Within r²SCAN, FePd4 in I4/m (spins parallel) is found to have a magnetic moment of 0.91 μ_B/atom.

FePt4Zn in P4/mmm (-4.5% biaxial strain in the (001) plane) was studied in PBEsol+SOC, where its magnetic moment equals 0.54 μ_B/atom.